Compound, Space group, Functional, Enthalpy of formation [eV atom⁻¹]
TaCu, P-6m2, DFT-r2SCAN, 0.3
NiSiAs, F-43m, MACE-MPA-0 (machine-learned potential), -0.1